First-principles data

AgCd2InSe4 (space group I-42m) by PBEsol → bulk modulus 53 GPa